When SnSi3Ge4 in No. 25 is calculated with PBE, the ΔEf is 0.1 eV atom⁻¹.
When Zn4P2S in No. 123 is calculated with PBEsol (remark: doubtful: it includes the strain energy of another functional's geometry), the ΔEf is 0.0 eV atom⁻¹.
We ran PBE on MoMn in R-3m (remark: not the ground state; doubtful) and found that its ΔEf is 0.3 eV atom⁻¹.
When Mg2Ti3NiC in No. 227 is calculated with PBE, the ΔEf is -0.2 eV atom⁻¹.
When Ti2W5 in No. 69 is calculated with LAK (remark: doubtful: it includes the strain energy of another functional's geometry), the ΔEf is 0.0 eV atom⁻¹.
We ran PBE on SrC2N2Te2 in No. 15 (remark: doubtful: it includes the strain energy of another functional's geometry) and found that its ΔEf is -0.1 eV atom⁻¹.
When AgHgSbS3 in No. 9 is calculated with LDA, the ΔEf is -0.3 eV atom⁻¹.
When GaYSb2 in No. 156 is calculated with LDA, the ΔEf is -0.2 eV atom⁻¹.
We ran LDA on CdHgSe2 in R3m and found that its ΔEf is -0.4 eV atom⁻¹.
We ran PBEsol on Ta2Nb3CN4 in Amm2 and found that its ΔEf is -1.1 eV atom⁻¹.
When a 2D form of Zr2As2ClBr is calculated with r2SCAN (remark: doubtful: it includes the strain energy of another functional's geometry), the ΔEf is -1.2 eV atom⁻¹.
When CuGaF4 in No. 65 is calculated with PET-MAD-S 1.6 (machine-learned potential) (remark: doubtful: it includes the strain energy of another functional's geometry), the ΔEf is -2.2 eV atom⁻¹.